First-principles data

Si-site B at the Σ11 symmetric tilt grain boundary with (113) boundary plane and [1-10] tilt axis in fluorite CoSi2, replacing silicon 1.6 Å from the grain-boundary plane, one solute atom for every 0.94 nm²
functional: r2SCAN
remark: not checked against measurements
ΔE_seg from a substitutional site in bulk CoSi2 (negative = attractive): -0.39 eV

atom of arsenic in place of silicon at the coincidence boundary between Si-terminated (111) CoSi2 and Ta-terminated (0001) TaN of the WC structure type, areal solute density 1/0.86 nm⁻², commensurate 7:12 surface cells, θ = 10.9°, ε(TaN) = -2.2%, -2.2%
functional: RPBE
remark: not checked against measurements; an idealized interface, with no sites tried inside the TaN
E_seg,min (from a substitutional site in bulk CoSi2, negative if bound): -0.38 eV